Computed values

rev-vdW-DF2 gives monoclinic AsPSe3 (space group C2/m, no. 12) an enthalpy of formation of -0.03 eV per atom.